Computed values

Q: What does r2SCAN ΔSCF on r2SCAN+rVV10 geometries give for a surface Ru atom (bonded to H, O and 9 Ru; 1.1 Å below the adsorbate-free surface's top heavy atom) beside the adsorbed product of the step Ru(EtCp)2 → C14H17Ru* + H* (Ru(EtCp)2 dissociates at a C-H bond of an ethyl's CH3) on Ru(0001), with a quarter layer of O in hcp hollows (2×2) (coverage 0.99 per nm²) (remark: its lab check passed, but had no case like this; the product may have lower forms)?
A: The core-level Ru 3d5/2 binding energy (from the Fermi level, calibrated to one measured line) is 279.98 eV, the core-level Ru 3d5/2 binding-energy shift (relative to the substrate's own line) is -0.02 eV, the initial-state part of the Ru 3d5/2 shift (relative to the substrate's own line) is 0.09 eV and the final-state (screening) part of the Ru 3d5/2 shift (relative to the substrate's own line) is -0.11 eV.

Q: What does RPBE ΔSCF on r2SCAN+rVV10 geometries give for a surface Ru atom (bonded to 6 Al and 4 Ru, and to Si of the adsorbate; 0.1 Å above the adsorbate-free surface's top heavy atom; one of 2 alike) beside reacted SiCl2 (split into ClSi (on Al and Ru) and Cl (on Al and Ru)) on bare RuAl(110) (coverage 1.00 per nm²) (remark: its lab check passed, but had no case like this; its calibration, in a metal, may not carry over; other products may be lower)?
A: The core-level Ru 3d5/2 binding energy (from the Fermi level, calibrated to one measured line) is 278.85 eV.